Within r2SCAN, LiBaP (space group P63/mmc) (remark: another defect is cheaper) is found to have a minimum anti-site pair energy of 2.42 eV.

Within r2SCAN, AgLa<sub>3</sub>N (space group Pnma, orthorhombic) is found to have a minimum anti-site pair energy of 2.14 eV.

BiSb2Te3 (space group P-3m1) was studied in r2SCAN, where its minimum anti-site pair energy equals -0.02 eV.

Within r²SCAN+rVV10, Ni<sub>3</sub>MnGe<sub>2</sub> (space group P6<sub>3</sub>/mmc, hexagonal) is found to have a minimum anti-site pair energy of 0.64 eV.

Within r2SCAN, Pd<sub>4</sub>Fe<sub>3</sub> (space group C2/m, monoclinic) is found to have a minimum anti-site pair energy of 0.01 eV.

AlFe<sub>4</sub>Si<sub>3</sub> (space group R3, rhombohedral) (elements: metals) was studied in r2SCAN, where its minimum anti-site pair energy equals 0.16 eV.

Ga<sub>3</sub>CuAs<sub>2</sub>Te<sub>2</sub> (space group P-4m2, tetragonal) (elements: metals) was studied in r²SCANh, where its minimum anti-site pair energy equals 0.77 eV.

Cu<sub>4</sub>TeSe<sub>5</sub> (space group Pmmn, orthorhombic) was studied in r2SCAN, where its minimum anti-site pair energy equals 0.43 eV.

MgNb2O6 (space group Pbcn) was studied in HSE06, where its minimum anti-site pair energy equals 1.39 eV.

CdPt<sub>2</sub>Cs<sub>2</sub> (space group R-3m, rhombohedral) was studied in r²SCAN+rVV10, where its minimum anti-site pair energy equals 0.02 eV.

Ir7Al (space group Fm-3m) was studied in r2SCAN, where its minimum anti-site pair energy equals 0.73 eV.

AgIn3As2Te2 (space group C2) (elements: metals) was studied in r²SCAN+rVV10, where its minimum anti-site pair energy equals 0.17 eV.